PET-MAD-S 1.6 (machine-learned potential) predicts that Ca3MgF8 (space group Pm-3m, cubic) (remark: doubtful: the cell and its end members may not have kept one structure) has a CaF2–MgF2 mixing energy (Fm-3m endmembers as reference) of 30.82 meV atom⁻¹.